DFT results

[LDA] In2Al5As7 (space group Cm), neutral Al vacancy (site 5 of 5), 42-atom cell: computed largest energy gap near the Fermi level = 0.855 eV, computed E_LUMO − E_HOMO = 0.000 eV
[GGA-PBEsol] BaPtAl₆ (space group P4/mmm, No. 123), Alᵢ⁰ defect, 32-site supercell: density of electronic states g(E) within roughly 0.4 eV on either side of the Fermi level = 0.315 states/eV per atom
[GGA-PBEsol] Li₃AlGa₂O₆ (space group C2/m, No. 12): V/N = 9 Å3/atom
[HSE] MnFe3Co (space group Imm2), (110) surface, 7.9 Å film: net spin moment = 2.4 Bohr magnetons per atom